1. AlF3, primary knock-on fluorine atom, α-AlF3 structure, bonded to 2 Al, 176-atom cell at 0 K, kicked about 3° off the line of one of its bonds, away from that neighbour, 29° from pointing at a bonded neighbour, 57° from the c axis, on a line that passes 0.8 Å from the F atom 5.0 Å ahead, one trajectory after a recoil of 39.1 eV: r2SCAN molecular dynamics number of aluminum vacancies remaining 0.00, number of fluorine vacancies remaining 1, number of displaced atoms remaining (interstitial, off-site or antisite) 2, number of same-species replacements 2, final displacement of the primary knock-on atom 3.4 angstrom